Calculated properties

TiCuB (R3m) / r2SCAN-L / DOS within ~0.2 eV of EF 0.571 states/eV per atom / relative total energy (P-3m1 phase taken as zero) 6.46 meV/atom
ordered KBr0.8I0.2 (C2/m, no. 12), on the lattice of Tl5Br4I / DD-PBE0 / calculated band gap Eg 6.55 eV